Calculated properties

With r2SCAN+rVV10, we obtain for ordered K0.5Li0.5GaSb (P3m1) a density-of-states mass of the electrons of 0.87 mₑ, an electron mass in the lightest direction of 0.24 mₑ, an electron mass in the heaviest direction of 1.16 mₑ, an electrons' distance to the next band at their edge of 0.71 eV, a density-of-states mass of the holes of 0.96 mₑ and a hole mass in the lightest direction of 0.13 mₑ. Calculations on Ra3SnSe3S (Cmc2_1) with r2SCAN+rVV10 yield a density-of-states mass of the electrons of 1.01 mₑ, an electron mass in the lightest direction of 0.43 mₑ, an electron mass in the heaviest direction of 2.60 mₑ, an electrons' distance to the next band at their edge of 0.20 eV, a density-of-states mass of the holes of 2.35 mₑ and a hole mass in the lightest direction of 0.90 mₑ.